Computed values

With r2SCAN+U, we obtain for tetragonal BaTi8O16 (space group I-4) a calculated energy band gap of 0.56 eV.